Si vacancy near the SiO₂/Si(001) interface (model 3), 0.6 Å inside Si, measured from interface 2, 2 O + 2 Si bonded by DFT (r2SCAN) (remark: one site in one model; a metastable level in HSE06; includes a wider rearrangement of the stack; not converged with the cell's size; the same calculation in HSE06 missed its lab check) => Fermi energy relative to the Si VBM at which charge states -1 and -2 are equally stable 0.75 eV